Computed values

Task: estimate the r2SCAN meta-GGA result for LaAg (space group Pm-3m) (using the LaIn cell parameters).
Answer: average DOS within approximately ±0.2 eV of the Fermi level 0.858 states/eV per atom, average band velocity magnitude at EF 5.101 10⁵ m/s, Drude plasma energy ħω_p averaged over directions 4.590 eV and mean ρ0 × λ over crystal directions 13.74 10⁻¹⁶ Ω m²

Q: What does HSE06 hybrid DFT give for Pt₂Ge (space group P6₃/mmc) (using the Ni₂Ge cell parameters) (remark: without LO-TO splitting)?
A: The highest Γ-point phonon frequency is 370 cm-1.

Task: estimate the r2SCAN meta-GGA result for Al₃GaS₄Se₂ (space group Cm).
Answer: ΔHf -1.09 eV per atom

Task: estimate the GGA-PBEsol result for BeAl₂Te₂Se₂ (space group P1).
Answer: mean atomic volume 25.0 Å^3/atom

Q: What does r2SCAN meta-GGA give for CsPdCl3 (space group C2/m)?
A: The mean atomic volume is 33.1 Å^3/atom.

Q: What does PET-OMat-S (machine-learned potential) give for Ti6Ga2N (space group P-3m1)?
A: The C44 is 69.41 GPa, the Poisson's ratio (Voigt–Reuss–Hill average) is 0.277, the longitudinal sound velocity vl (polycrystalline) is 6.417 km s⁻¹, the transverse acoustic velocity vT in polycrystalline form is 3.564 km s⁻¹ and the θD from elastic constants is 480.2 K.

Task: estimate the r2SCAN meta-GGA result for In₂TlAl₂Sb₅ (space group Imm2) (3 GPa).
Answer: longest Sb bond length in the first coordination shell 2.820 Å and ΔV/V0 -5.532 %

Task: estimate the GGA-PBEsol result for TiRh₅ (space group Cmmm) (uniaxial strain ε = -2% along [001]).
Answer: average DOS within approximately ±0.2 eV of the Fermi level 1.070 states/eV per atom, E_strain 4.887 meV/atom and σ (uniaxial, tension positive) -5.681 GPa

Task: estimate the OFR2 result for Ti₄Pt₄SnSi₃ (space group I-42m) (remark: doubtful).
Answer: electron effective mass m* 0.63 m_0

Q: What does AM05 give for CsKAl₂Pb₂ (space group P4mm)?
A: The mean atomic volume is 35.1 Å^3/atom.

Q: What does HSE06 hybrid DFT give for Hf₄CN (space group Cmmm)?
A: The mean atomic volume is 15.8 Å^3/atom.

Q: What does HSE06+BSE give for BaSr2CaO4 (space group Cmmm) (-0.8% biaxial strain in the (001) plane)?
A: The refractive index at λ = 589 nm from the Bethe–Salpeter equation is 2.100.

Task: estimate the rigid-ion Morse (force field) result for gamma-magnesium orthogermanate (uniaxial strain ε = +3.6% along [001]).
Answer: E_strain 6.816 meV/atom and σ (uniaxial, tension positive) 5.742 GPa

Q: What does GGA-PBEsol give for HgZn₃S₂Se₂ (space group Pmm2)?
A: The K0 is 67 GPa.

Q: What does GGA-PBEsol give for V₅Al (space group Cmmm)?
A: The θD from elastic constants is 465.3 K.

Q: What does HISS give for SnGe2Pb2 (space group Cm)?
A: The computed VBM–CBM gap is 0.00 eV.

Task: estimate the optB88-vdW result for Au2AgBi3In2 (space group C222).
Answer: average DOS within approximately ±0.2 eV of the Fermi level 0.388 states/eV per atom

Task: estimate the vdW-DF2 result for ScIr₂In (space group P4/mmm).
Answer: ΔHf -0.62 eV per atom

Task: estimate the GGA-PBEsol result for TaIrGa₅ (space group P4/mmm) (using the ZrIrGa₅ cell parameters).
Answer: average DOS within approximately ±0.2 eV of the Fermi level 0.419 states/eV per atom

Task: estimate the HSE12s+SOC result for Pt₃Rh (space group Pm-3m) (2 GPa).
Answer: mean atomic volume 14.5 Å^3/atom

Task: estimate the MACE-MPA-0+D3(BJ) (machine-learned potential) result for KIrTe₂ (space group P6₃/mmc).
Answer: C44 23.59 GPa, Poisson's ratio (Voigt–Reuss–Hill average) 0.282, longitudinal sound velocity vl (polycrystalline) 3.406 km s⁻¹, transverse acoustic velocity vT in polycrystalline form 1.875 km s⁻¹ and θD from elastic constants 207.0 K

Task: estimate the HSE06+D3(BJ) result for Bi4Se2S (space group R-3m) (at 1.5 GPa) (remark: without LO-TO splitting).
Answer: highest Γ-point phonon frequency 230 cm-1

Q: What does HSE06 hybrid DFT give for HfNiBi (space group F-43m) (+3% biaxial strain in the (110) plane, other dimensions held)?
A: The lowest zone-center optical phonon frequency (negative if imaginary) is 117.1 cm-1.

Task: estimate the GGA-PBEsol result for SrBaNI (space group P6₃mc).
Answer: lowest zone-center optical phonon frequency (negative if imaginary) 32.78 cm-1, average ε∞ 6.051, isotropic average of the lattice thermal conductivity tensor at room temperature 1.689 W/m·K, in-plane (⊥ c) lattice thermal conductivity at room temperature 1.887 W/m·K, c-axis lattice thermal conductivity at room temperature 1.292 W/m·K and orientation-averaged phonon thermal conductivity at room temperature for isotopically pure material 1.690 W/m·K